Calculated properties

rhombohedral Co1 O6 Sc2 Sn1 (R3) by PBEsol+DMFT -> maximum PM-phase persistent d-shell moment 2.874 μ_B, largest instantaneous d-shell magnetic moment 2.900 μ_B
tetragonal In1 Ir2 Ti1 (I4/mmm), neutral antisite Ti on the Ir sublattice, 32-atom cell, μi = μi(pure element) by HSE (remark: doubtful: it includes the strain energy of another functional's geometry) -> defect formation energy 1.43 eV
monoclinic Ge1 Pd1 Se4 (P2/m), two-dimensional structure, thickness 1 layer by rVV10 -> theoretical energy gap 0.35 eV
RbScO2 (I-42d) by r²SCAN+D3(BJ) -> hole eff. mass (directional harmonic avg.) 2.000 m_e